Computed values

## a-In-Ga-O (cation ratio In:Ga = 1:2), Ga atom (neighbours O at 1.91, 1.93, 1.94, 2.03, 2.09 and 2.20 Å; nearest metal Ga at 2.78 Å; 3.76 Å from the defect) at an O vacancy (charge +2; the missing O was bonded to 3 Ga; nearest metals Ga at 1.9 Å, Ga at 2.2 Å, Ga at 2.6 Å, In at 2.8 Å and Ga at 3.1 Å)
HSE06 on r2SCAN geometries results
remark: such values missed their lab check; a learned potential made the glass; includes a lasting rearrangement of the glass
⁷¹Ga quadrupolar coupling constant C_Q: -19.1 MHz
quadrupolar asymmetry parameter η<sub>Q</sub>: 0.63

## amorphous InGaZnO_x (In/Ga/Zn molar ratio 4/1/1), Ga atom (bonded to 4 O; 3.92 Å from the defect) at interstitial H (charge -1; as H on metal; nearest metals Zn at 1.8 Å, In at 1.8 Å, Zn at 3.2 Å, Ga at 3.4 Å and Ga at 3.7 Å)
LAK on r2SCAN geometries results
remark: such values missed their lab check; a learned potential made the glass; usually not the lowest form at this charge; includes a lasting rearrangement of the glass
⁷¹Ga quadrupolar coupling constant C_Q: 22.5 MHz

## amorphous InGaZnO_x (In/Ga/Zn molar ratio 2/1/2), Ga atom (bonded to 4 O; 3.34 Å from the defect) at an O vacancy holding one H (charge -1; as H on metal; the missing O was bonded to 3 In and 1 Ga; nearest metals Ga at 1.8 Å, In at 2.2 Å, In at 2.4 Å, In at 2.5 Å and Ga at 3.4 Å)
r2SCAN results
remark: such values missed their lab check; a learned potential made the glass; it may ionize in a larger cell; metals trap two of the electrons, and in HSE06 such forms are almost never as stable as charge +1
⁷¹Ga quadrupolar coupling constant C_Q: -18.2 MHz
quadrupolar asymmetry parameter η<sub>Q</sub>: 0.79

## a-Ga-Zn-O (cation ratio Ga:Zn = 5:1), Ga atom (bonded to 4 O; 3.06 Å from the defect) at an O vacancy holding two H (charge +2; as one H on metal and a hydroxyl; the missing O was bonded to 2 Ga and 1 Zn; nearest metals Ga at 1.8 Å, Ga at 2.1 Å, Zn at 2.5 Å, Ga at 2.9 Å and Ga at 3.1 Å)
LAK on r2SCAN geometries results
remark: such values missed their lab check; a learned potential made the glass
⁷¹Ga quadrupolar coupling constant C_Q: -8.4 MHz